Simulation summary

formula & space group & case & functional & remark & γ$_{surf}$ [J m⁻²] \\
\hline
Bi4 In3 Li1 Zn1 & P3m1 & (11$\bar{2}$0) facet & r2SCAN+rVV10 & - & 0.42 \\
Li1 S4 Sc1 Zn2 & P$\bar{3}$m1 & (0001) facet & r2SCAN+rVV10 & - & 0.55 \\
O2 Sr1 & P6$_{3}$/mmc & (20$\bar{2}$1) facet & r²SCAN & perhaps lowered by a distortion & 0.34 \\
F6 Ge1 Ra1 & F$\bar{4}$3m & (331) facet & r²SCAN & - & 0.33 \\
B4 C3 Ta2 Ti1 W2 & P$\bar{6}$m2 & (10$\bar{1}$5) facet & r²SCAN & - & 3.46 \\
Cu1 Hf4 Ir3 & Pm & (100) facet & r²SCAN & - & 1.76 \\
F3 Hg3 O2 Tl1 & P6$_{3}$mc & (11$\bar{2}$0) facet & r2SCAN+rVV10 & - & 0.25 \\
Cl3 Cs1 In1 & Fm$\bar{3}$m & (111) facet & r²SCAN & - & 0.10 \\
Fe1 Ge4 Mn2 Mo1 Sm2 & P$\bar{4}$m2 & (001) facet & r²SCAN & - & 1.41 \\
Li1 Mg1 O4 P1 & Pnma & (101) facet & r²SCAN & - & 0.89 \\
Al1 In1 N2 & Pna2$_{1}$ & (120) facet & r²SCAN & - & 1.87 \\
Al1 Au4 Sc2 Zn1 & P4/mmm & (100) facet & r²SCAN & - & 1.16 \\